DFT results

OH adsorbed on hydroxylated monoclinic HfO2(-111), with 2.3 terminal OH, 2.3 bridging OH and 2.3 H2O per nm², molecular adsorption, coverage 0.76 nm⁻²; r2SCAN+rVV10; shortest O_ads–Hf_surf bond distance: 2.14 Å; smallest H-acceptor separation among surface-donated O-H···O hydrogen bonds: 2.03 Å; maximum change in O–H bond length upon adsorption: -0.006 Å